DFT results

formula  space group  method  result
PdCuAg<sub>2</sub>  P4/mmm  r2SCAN meta-GGA  volume 15.2 Å³ per atom
LaScSb  I4/mmm  r²SCAN+rVV10  log moment slope with log volume 0.34; hydrostatic bulk modulus 64.6 GPa